DFT results

Within DFT (PBEsol), a nanosheet of Re2SSe3 (cell parameters taken from W2SSe3) (remark: doubtful) is found to have a WF of 4.6 eV.
Within DFT (PBEsol), a nanosheet of tantalum disulfide is found to have a WF of 5.1 eV.
A nanosheet of Hf4SSeTe6 (cell parameters taken from Mo4SSeTe6) was studied in PBE+D3(BJ) (remark: doubtful), where its WF equals 4.5 eV.
A nanosheet of NbS2Se2W was studied in DFT (PBE) (remark: doubtful), where its WF equals 5.8 eV.
A nanosheet of BrC2IY2 (+3% in-plane uniaxial strain perpendicular to the shortest lattice vector) was studied in DFT (PBE) (remark: doubtful), where its WF equals 4.6 eV.
Within revPBE, a nanosheet of MoSe4Zr is found to have a WF of 5.5 eV.
A sheet of BaSnSe2Te was studied in rev-vdW-DF2 (remark: doubtful), where its WF equals 5.8 eV.
Within MS2, a nanosheet of cobalt ditelluride (+2% in-plane biaxial strain) is found to have a WF of 5.3 eV.
Within r2SCAN meta-GGA, a sheet of TaSe2 is found to have a WF of 5.5 eV.
Within DFT (PBEsol), a nanosheet of SeSnTe (+3.6% in-plane biaxial strain) (remark: doubtful) is found to have a WF of 5.3 eV.
A nanosheet of Ge2S4Se3Sn2Te (-1.6% in-plane biaxial strain) was studied in DFT (PBEsol) (remark: doubtful), where its WF equals 5.4 eV.
A sheet of NbS2 (+1.5% uniaxial strain in its plane, at right angles to a shortest lattice vector) was studied in DFT (PBE), where its WF equals 6.1 eV.